With HSE06+BSE, we obtain for SiC [P3m1] (+2% uniaxial strain along [1-100], other dimensions held) a reflectance at 589 nm of 21.28 % and a refractive index at 589 nm of 2.713. Experiment gives unstrained SiC (α, P63mc) a refractive index of 2.55.
With r2SCAN, we obtain for Ag7In [Fm-3m] a density of 10.14 g/cm³, a mean distance to the nearest neighbour of 2.931 Å, a lattice constant a of 8.289 Å and a mean distance from the Ag site to its 12 nearest neighbours of 2.931 Å.
With HSE06, we obtain for tetragonal Pb$_{2}$Pd$_{2}$Sr [P4/nmm, no. 129] (same cell size and shape as SrPd$_{2}$Sn$_{2}$) a density of states within about 0.2 eV of the Fermi level of 0.436 states/eV per atom.
Calculations on wolframite-type MoMnO$_{4}$ (-0.75% isotropic strain within the (001) plane) with MS-PBEl yield a net magnetic moment of 0.83 μB per atom.
With HSE12, we obtain for trigonal Sn$_{2}$TeSe$_{6}$ [P-31m, no. 162] a calculated band gap of 0.94 eV.
Calculations on K2NiF4-type NiLa$_{2}$O$_{4}$ (+3% axial strain in the [001] direction) with r2SCAN (remark: not the ground state; doubtful: two programs disagree under PBEsol) yield an energy relative to the unstrained cell of 7.670 meV/atom.
Calculations on SrMg2Ni [Cmcm] with r2SCAN yield a formation energy of -0.06 eV per atom.
With HSE06, we obtain for orthorhombic Pt$_{3}$Pd$_{3}$Cr$_{2}$ [Fmmm, no. 69] (remark: not the ground state; doubtful) a volume of 15.0 Å³ per atom.